When the sodium platinum hydride Na2PtH6 (space group Fm-3m) (gap: HSE06) is calculated with the Bethe-Salpeter equation (on r²SCAN's bands), the Bethe-Salpeter binding energy Eb of the first singlet exciton is 0.949 eV, the energy separation from S1 to the first bright excitonic state is 314 meV, the first bright exciton's total oscillator strength is 13.33 per nm³, the lowest bright exciton oscillator strength for optimally polarised light is 13.3 per nm³ and the energy of the lowest singlet exciton relative to the lowest triplet is 642.2 meV.
We ran the Bethe-Salpeter equation (on r²SCAN's bands) on ZrNCl (space group R-3m) (gap: HSE06) and found that its Bethe-Salpeter binding energy Eb of the first singlet exciton is 0.425 eV and its energy of the lowest singlet exciton relative to the lowest triplet is 41.0 meV.
When TaS2Cl2 (space group P-1) (gap: HSE06) is calculated with the Bethe-Salpeter equation (on r²SCAN's bands), the Bethe-Salpeter binding energy Eb of the first singlet exciton is 0.864 eV and the energy of the lowest singlet exciton relative to the lowest triplet is 169.2 meV.
We ran the Bethe-Salpeter equation (on r²SCAN's bands) on the yttrium aluminum sulfide YAlS3 (space group Pnma) (gap: HSE06) and found that its Bethe-Salpeter binding energy Eb of the first singlet exciton is 0.231 eV, its energy separation from S1 to the first bright excitonic state is 42 meV and its energy difference ΔE between the first non-dark singlet state and the lowest singlet state is 42 meV.
We ran the Bethe-Salpeter equation (on r²SCAN's bands) on Zn2ZrTiN4 (space group Pm) and found that its Bethe-Salpeter binding energy Eb of the first singlet exciton is 0.106 eV, its energy separation from S1 to the first bright excitonic state is 100 meV, its energy difference ΔE between the first non-dark singlet state and the lowest singlet state is 0.000 meV and its energy of the lowest singlet exciton relative to the lowest triplet is 6.2 meV.
We ran the Bethe-Salpeter equation (on r²SCAN's bands) on the hafnium tin oxide HfSnO4 (space group Pmn2_1) (gap: HSE06) and found that its Bethe-Salpeter binding energy Eb of the first singlet exciton is 0.312 eV.
We ran the Bethe-Salpeter equation (on r²SCAN's bands) on Cs2O (space group P-3m1) and found that its Bethe-Salpeter binding energy Eb of the first singlet exciton is 0.483 eV, its energy difference ΔE between the first non-dark singlet state and the lowest singlet state is 0.000 meV and its energy of the lowest singlet exciton relative to the lowest triplet is 30.0 meV.
When Li2SiS3 (space group Cmc2_1) (gap: HSE06) is calculated with the Bethe-Salpeter equation (on r²SCAN's bands), the Bethe-Salpeter binding energy Eb of the first singlet exciton is 0.771 eV and the energy of the lowest singlet exciton relative to the lowest triplet is 207.0 meV.